Mo3Ir (100) surface (Pm-3n), a half-occupied layer of Mo termination above Mo2Ir by r2SCAN meta-GGA -> outer atoms move out from slab middle (Mo) -0.19 Å
2H-MoS2 (P6_3/mmc), defect pair of a vacant molybdenum site and a titanium-on-molybdenum substitution by r2SCAN meta-GGA (remark: Ti_Mo–v_Mo(-3) may not be converged) -> transition level above valence band (-2/-3) 1.02 eV
C15 ZrIr2 (110) surface, Ir termination above ZrIr by r2SCAN meta-GGA -> work function 4.80 eV
CuAlTeO6 (P42nm), (101) surface, ending in O over Cu, O, O and Te, from the bulk band edges by r2SCAN meta-GGA -> ionization potential 7.52 eV
MgBe2Te3 (Cc), beryllium interstitial by DD-RSH-CAM (remark: further charges may be stable) -> transition level above valence band (+2/0) 1.95 eV, transition level below conduction band (+2/0) 1.14 eV, transition level above valence band (0/-2) 2.37 eV, transition level below conduction band (0/-2) 0.72 eV
Er2NiAs2 (10-14) surface (P6_3/mmc), As termination above Er by r2SCAN meta-GGA -> surface energy 1.22 J/m²
quartz (SiO2) (P3_221), defect pair of a nitrogen-on-oxygen substitution and a carbon-on-silicon substitution by r2SCAN meta-GGA (remark: C_Si–N_O(+2) has rearranged away from the named sites; the host may rearrange around C_Si–N_O(+1)) -> transition level above valence band (+2/+1) 0.12 eV
Al (110) surface, Al termination above Al by r2SCAN meta-GGA -> outer atoms move out from slab middle (Al) -0.10 Å
TlSbTe2 (R-3m), (10-11) surface, ending in half a plane of Tl over Te by r2SCAN+rVV10 -> surface energy 0.40 J/m²
HoNiAl2 (Cmcm), (001) surface, ending in Al over HoNi by r2SCAN meta-GGA -> work function 4.06 eV
Tm2Mo2C3 (20-1) surface (C2/m), a half-occupied layer of C termination above Tm by r2SCAN meta-GGA -> outer atoms move out from slab middle (C) -2.26 Å
ZnCN2 (I-42d), interstitial hydrogen atom by HSE06 hybrid DFT -> transition level above valence band (+1/-1) 2.74 eV, transition level below conduction band (+1/-1) 2.18 eV
CaAuIn2 (Cmcm), Al at infinite dilution by r2SCAN meta-GGA (remark: it replaces In; with a chemical potential of -0.26 eV for the replaced atom) -> heat of solution from its element -0.15 eV
kesterite-type Cu2ZnGeS4, iron-on-zinc substitution by DD-RSH-CAM -> transition level above valence band (+1/0) 0.10 eV, transition level below conduction band (+1/0) 2.32 eV
Ba3LaPt2O9 (001) surface (C2/c), a half-occupied layer of BaO termination above O by r2SCAN meta-GGA -> surface energy 1.21 J/m²
Sc2FeZnC (100) surface (P4/mmm), ScFeC termination above ScZn by r2SCAN meta-GGA -> work function 3.49 eV